Calculated properties

Si3Ge2Sn in No. 156, +0.5% uniaxial strain parallel to [0001] by DFT (PBE) => mean atomic volume 24.0 Å³ per atom